Simulation summary

gas-phase oxygen transfer NbHCp2 + N2O → NbH(O)Cp2 + N2 by ωB97X-D3(BJ) => ΔS‡ for the triplet channel referenced to the isolated reactants (T = 298 K, p = 1 bar) -146.6 J/(mol K), change in zero-point energy on going from the free reactants to the triplet transition state -3.0 kJ mol⁻¹